{"compound": "periodic anatase TiO2/GeO2 (100) heterostructure", "system": "1 and 1 cation planes in turn, stress-free, space group P21/m, the ideal anatase cell's axes", "method": "r2SCAN+rVV10", "remark": "not checked against measurements", "length of lattice vector a [angstrom]": 3.694, "unit-cell dimension b [angstrom]": 3.735, "cell parameter along the c axis [angstrom]": 9.471, "formula unit volume Vfu [Å³]": 32.66, "largest deviation of α, β or γ from 90° [°]": 0.2}